| Crystal | Space group | Case | Method | Total magnetic moment per atom [μB/atom] |
|---|---|---|---|---|
| IrCo2Cu2Al | Imm2 | at 3 GPa | DFT-PBEsol | 0.44 |